- Ta-Pd compound TaPd2 (#71): r2SCAN+SOC density of states within about 0.2 eV of the Fermi level 0.558 states/eV per atom, mean Fermi velocity 5.245 10⁵ m/s
- Zr-Cd-Ga compound Zr4CdGa (#97), uniaxial strain ∥ [110]: -1%: rev-vdW-DF2 density of states within about 0.2 eV of the Fermi level 1.192 states/eV per atom
- Mg-Ag-Al compound MgAg2Al2 (#12), (001) plane strained biaxially by +1.2%: r2SCAN+SOC density of states within about 0.2 eV of the Fermi level 0.235 states/eV per atom, mean in-plane stress, positive in tension 1.256 GPa
- lead tungsten oxide (PbWO3) (#221): r²SCAN density of states within about 0.2 eV of the Fermi level 0.405 states/eV per atom
- iridium nickel silicide (Ir3NiSi2) (#115): r2SCAN+rVV10 density of states within about 0.2 eV of the Fermi level 0.541 states/eV per atom
- lutetium cobalt germanide (LuCo2Ge2) (#139), uniaxial strain ∥ [001]: -3%: HSE density of states within about 0.2 eV of the Fermi level 0.225 states/eV per atom, energy relative to the unstrained cell 9.474 meV/atom, uniaxial stress, positive in tension -6.866 GPa
- MgTiRuIr (F-43m), +1% biaxial strain in the (111) plane: GGA-PBEsol density of states within about 0.2 eV of the Fermi level 0.713 states/eV per atom, mean Fermi velocity 4.359 10⁵ m/s, energy relative to the unstrained cell 2.948 meV/atom, mean in-plane stress, positive in tension 3.276 GPa
- Al5P2As2Bi (R3m): r2SCAN+D3(BJ)-ATM density of states within about 0.2 eV of the Fermi level 0.050 states/eV per atom